First-principles data

Formula	System	Method	Remark	Result
rutile germanium oxide	complex formed by a vacant oxygen site and germanium-site silicon (Va_O–Si_Ge), charge +1, spin 1/2, about C2v symmetry, nucleus: O with 3 Ge at 1.88 to 1.90 Å, 1.88 Å from the atom with the most spin, mean of 2 alike	DD-PBE0 on HSE06 geometries	this charge is never the stable one	¹⁷O isotropic hyperfine coupling constant -25.1 MHz; anisotropic ¹⁷O hyperfine coupling constant b (A∥ = a + 2b) -4.09 MHz; ¹⁷O nuclear quadrupole coupling e²Qq/h 8.35 MHz; site spin magnetisation (Voronoi-cell integration) 0.026 electrons
loss of one F atom from adsorbed MoF5 to the Mo(110) surface, leaving MoF4* and F*, at a silicon precoverage of 10.7 atoms per nm²	slab cell with a surface area of 1.12 nm²	harmonic transition-state theory on RPBE//rev-vdW-DF2	a ligand has nearly left the adsorbed molecule; may be too fast, as any rise to the separated fragments isn't counted	log10 of the forward rate constant in s⁻¹ at 200 °C 12.5; log10 of the forward rate constant in s⁻¹ at 300 °C 12.5; log10 of the forward rate constant in s⁻¹ at 400 °C 12.5
monoclinic zirconium oxide	complex formed by hydrogen at an interstitial site and oxygen-site chlorine (H_i–Cl_O), charge -1, at a 3-fold site of O, C1 symmetry, atom: the defect's H, with 2 Zr and 2 O as neighbours	r2SCAN meta-GGA	-	ω_E (stiffest axis, all other atoms clamped) 1530 cm-1; Einstein-oscillator wavenumber ν̃_E for one atom vibrating along its second-stiffest axis in an otherwise rigid lattice 1124 cm-1; Einstein wavenumber along the softest principal axis (all other atoms fixed) 876 cm-1
clean bixbyite-type In2O3(111) surface	band of the In-O stretch of O bonded to Hf and three In (mixed with the In-O stretch of O bonded to Hf and two In; symmetric Hf-Cl stretch of Cl bonded to Hf; one mode per cell) at the reacting site after the step HfCl4 → HfCl3* + Cl*, 1.8 nm² per periodic cell	rev-vdW-DF2	such values missed their lab check in r2SCAN+rVV10; the product may have lower forms; less sure, as it couples to atoms that were held	harmonic wavenumber 362 cm-1
amorphous indium gallium zinc oxide with an atomic ratio of In:Ga:Zn = 1:4:1	Zn atom (bonded to 4 O; 3.88 Å from the defect) at an O vacancy holding one H (charge +1; as H on metal; the missing O was bonded to 1 In and 2 Ga; nearest metals Ga at 2.1 Å, In at 2.5 Å, Ga at 2.6 Å, Ga at 3.2 Å and Ga at 3.4 Å)	LAK on r2SCAN geometries	such values missed their lab check; a learned potential made the glass	nuclear quadrupole coupling constant C_Q of ⁶⁷Zn 29.2 MHz
solid Ca(C13H25N2)2 (C13H25N2 has SMILES CC(=CC(C)=NC(C)(C)C)[N-]C(C)(C)C)	molecular crystal, space group P21/c, Z = 4 in the primitive cell, hypothetical structure based on the Sr analogue	rev-vdW-DF2	this method missed its lab check on differences between like compounds; this functional's sublimation energies depend on the pseudopotentials	ΔE_sub (static, no vibrations) 146.9 kJ/mol; sublimation enthalpy at 298 K, estimated as the static lattice energy magnitude minus 2RT 141.9 kJ/mol; E(unrelaxed isolated molecule) − E(crystal per molecule) 154.3 kJ/mol; negative of the monomer deformation energy in the crystal (−E_def) -7.4 kJ/mol
amorphous indium gallium zinc oxide with an atomic ratio of In:Ga:Zn = 1:1:4	Zn atom (bonded to 4 O; 3.74 Å from the defect) at an O vacancy with one H 4.2 Å away (charge -1; as H on metal; the missing O was bonded to 4 Zn; the metals nearest to the vacant site are Zn at 1.5 Å, Zn at 1.7 Å, In at 2.1 Å, Zn at 2.7 Å and Zn at 3.3 Å)	LAK on r2SCAN geometries	such values missed their lab check; a learned potential made the glass; it may ionize in a larger cell; metals trap two of the electrons, and in HSE06 such forms are almost never as stable as charge +1	nuclear quadrupole coupling constant C_Q of ⁶⁷Zn -15.0 MHz
H_i defect in amorphous In-Ga-Zn oxide, cation ratio In:Ga:Zn = 1:2:1	171-atom supercell, sample 2	DD-PBE0 + transition-state theory with r2SCAN prefactors	a learned potential made the glass; the activation energy is too high, to judge by measurements	log₁₀(D / cm² s⁻¹) in charge state +1 at 100 °C -18.5; log₁₀(D / cm² s⁻¹) in charge state +1 at 200 °C -15.1; log₁₀(D / cm² s⁻¹) in charge state +1 at 300 °C -12.9; log₁₀(D / cm² s⁻¹) in charge state +1 at 400 °C -11.4